* rock salt silver bromide: revPBE+D3 isotropic shear modulus 10.3 GPa, effective isotropic Young modulus Y 28.9 GPa, aggregate Poisson's ratio 0.398, elastic constant C11 78.4 GPa, elastic constant C12 31.2 GPa, elastic constant C13 31.2 GPa; vs expt.: shear modulus = 8.8 GPa, Young's modulus = 25.3 GPa, Poisson's ratio = 0.399 (rock salt, single crystal, 300 K, Hill average of measured single-crystal constants, ultrasonic pulse), C11 = 56.3 GPa (cubic, single crystal, 298 K), C12 = 32.7 GPa (NaCl type, single crystal, 300 K, adiabatic)